* Cr2Nb2C3Si [P3m1]: PBEsol+DMFT largest long-lived d-shell local moment in the paramagnetic state 1.406 Bohr magnetons, highest instantaneous on-site magnetic moment of the d electrons 2.293 Bohr magnetons
* La2Mn2CGe2 [C2/m]: r2SCAN meta-GGA average DOS within approximately ±0.4 eV of the Fermi level 0.871 states/eV per atom
* IrInO4(110) surface [I41md], 9.3 Å film: r2SCAN meta-GGA average nearest-neighbour interatomic distance 1.949 Å, slab thickness d between the centres of the outermost atoms 9.012 Å, shortest interatomic distance 1.865 Å
* AuCrTe2(11-20) surface [R-3m], 7.9 Å film: r2SCAN+rVV10 (remark: doubtful: it includes the strain energy of another functional's geometry) surface energy 0.57 J/m2
* In7As2Sb5 [P1], neutral Sb self-interstitial (Sb_i), 42-atom cell: r2SCAN meta-GGA (remark: doubtful: the moment doesn't fit the electron count, so bands are partly filled on this k-mesh) net μ_spin per cell 0.750 Bohr magnetons, largest local magnetic moment (spin contribution) 0.179 Bohr magnetons
* NaVO2F2 [P21], Pb-on-Na substitution (Pb_Na), 1 in 4: r2SCAN+rVV10 substitutional energy 1.61 eV
* Au4Al [P213], (001) surface, 6.9 Å film: DFT (PBEsol) E_vac − E_F 4.93 eV
* barium hexafluorosilicate(110) surface [Fm-3m], 9.0 Å film: r2SCAN-L (remark: doubtful: it includes the strain energy of another functional's geometry) surface energy 0.54 J/m2